Simulation summary

[r²SCAN+rVV10 with HSE06 band edges] SnO2(100)/Ca3SnO(100) heterojunction: VBM of SnO2 relative to Ca3SnO = -4.19 eV, CBM of SnO2 relative to Ca3SnO = -1.58 eV
[r²SCAN+rVV10] Pa-3 PdSb2(100) on Fm-3m Cu(110), fit 4: work of separation W_sep = 1.92 J m⁻², shortest nearest-neighbour distance across the interface = 2.40 angstrom, V_CPD = 0.229 eV
[r²SCAN+rVV10] R-3m Bi4Se3(0001) on Fd-3m LaRu2(111): work of separation W_sep = 2.14 J m⁻², shortest nearest-neighbour distance across the interface = 2.41 angstrom, V_CPD = 1.59 eV
[r²SCAN+rVV10] K(110) with a Sn(101) overlayer: work of separation W_sep = 0.973 J m⁻², shortest nearest-neighbour distance across the interface = 3.47 angstrom, V_CPD = 1.77 eV
[HSE06 + SOC] Ga0.875In0.125N/Ga0.625Al0.375N heterojunction on a (0001) In0.3125Al0.6875N substrate: CBM of Ga0.625Al0.375N relative to Ga0.875In0.125N = 0.704 eV, calculated Eg(In0.125Ga0.875N) = 2.67 eV, calculated Eg(Al0.375Ga0.625N) = 3.57 eV
[r²SCAN] W3Co/a-HfSiO4 (remark: a learned potential made the glass; this method failed a lab check: effective work function on HfO₂): effective work function (EWF) = 4.24 eV
[r²SCAN+rVV10 with HSE06 band edges] Fd-3m Si(111) on R-3 BiI3(0001): VBM of Si relative to BiI3 = 0.699 eV, CBM of Si relative to BiI3 = -0.187 eV
[r²SCAN+rVV10] Pt(111) in contact with BeAl2O4(100) (remark: this method failed a lab check: a work of adhesion's change between two substrates): work of separation W_sep = 1.52 J m⁻², adhesion work (no more than twice the surface energy of the metal) = 1.52 J m⁻², Young's contact angle = 106 deg